r²SCAN predicts that Cu13As2 (P-1, triclinic) has a 3d orbital population per Cu atom (occupied states) of 9.8, a DOS-weighted average of E − E_F over occupied Cu 3d states of -3.18 eV, a 4s orbital population per As atom (occupied states) of 1.8, a DOS-weighted average of E − E_F over occupied As 4s states of -11.50 eV, a 4p orbital population per As atom (occupied states) of 4.0 and a DOS-weighted average of E − E_F over occupied As 4p states of -4.72 eV.
r²SCAN gives SrIr6SiSb3 (P-6m2, hexagonal) a 5d orbital population per Ir atom (occupied states) of 8.2, a DOS-weighted average of E − E_F over occupied Ir 5d states of -3.25 eV, a 3p orbital population per Si atom (occupied states) of 2.8, a DOS-weighted average of E − E_F over occupied Si 3p states of -5.65 eV, a 5s orbital population per Sb atom (occupied states) of 1.6 and a DOS-weighted average of E − E_F over occupied Sb 5s states of -10.88 eV.